At the RPBE + Boltzmann transport with electron-phonon scattering level, rocksalt SnP in Fm-3m (remark: the same calculation in r2SCAN missed its lab check on Hall coefficients for a constant mean free path) shows a weak-field ordinary Hall coefficient at 295 K of -2.27 ×10⁻¹⁰ m³/C and a phonon-limited μ<sub>H</sub>(295 K) of 21 cm² V⁻¹ s⁻¹.
At the r2SCAN + T-matrix and Boltzmann transport level, the point defect P<sub>Zn</sub> in B4 ZnO (charge state +3, free-carrier scattering neglected, defect concentration 1 × 10²⁰ cm⁻³) (remark: this method missed its lab check on dopants that give free carriers; the defect's scattering is probably a little low; the longest shear waves are probably too slow) shows an average phonon-defect scattering rate at 0.5 THz due to force-constant changes only of 0.077 ns⁻¹ and an average phonon-defect scattering rate at 1 THz due to force-constant changes only of 1.1 ns⁻¹.
At the scalar-relativistic LDA level, an isolated pair of neutral Fe and Tc atoms (lowest electronic state found, relative to the separate atoms) (remark: not checked against measurements) shows an interatomic potential energy U(r) at r = 0.25 Å of 11298.5 eV, an interatomic potential energy U(r) at r = 0.3 Å of 7298.0 eV, an interatomic potential energy U(r) at r = 0.35 Å of 4879.6 eV, an interatomic potential energy U(r) at r = 0.4 Å of 3396.9 eV, an interatomic potential energy U(r) at r = 0.45 Å of 2422.1 eV and an interatomic potential energy U(r) at r = 0.5 Å of 1769.8 eV.
According to LAK on r2SCAN geometries, a Ga atom (neighbours O at 1.83, 1.83, 1.85 and 1.89 Å; nearest metal Ga at 3.06 Å; 2.13 Å from the defect) at an O vacancy (charge +2; the missing O was bonded to 3 In and 1 Ga; nearest metals In at 2.1 Å, Ga at 2.1 Å, In at 2.4 Å, In at 2.7 Å and Ga at 3.1 Å) in a-InGaO (In:Ga = 2:1) (remark: such values missed their lab check; a learned potential made the glass; the sign means little, as η is near 1) has a gallium-71 quadrupolar coupling C_Q of -9.1 MHz and a quadrupolar asymmetry parameter η<sub>Q</sub> of 0.95.